DFT results

LAK on r²SCAN geometries gives an O atom (bonded to 1 In, 1 Ga and 1 Zn; 3.17 Å from the defect) at an O vacancy (charge +2; the missing O was bonded to 1 In and 2 Ga; nearest metals In at 2.5 Å, Ga at 2.6 Å, Ga at 2.8 Å, Zn at 3.3 Å and Zn at 3.3 Å) in low-density a-InGaZnO4 (ρ = 4.75 g/cm³) (remark: such values missed their lab check; a learned potential made the glass) a quadrupole coupling C_Q of ¹⁷O of 5.54 MHz.